Calculated properties

formula; symmetry; theory; electronic density of states near the Fermi level (within about 0.2 eV) [states/eV per atom]
HfTaSi; I4/mmm; HSE06 hybrid DFT; 0.324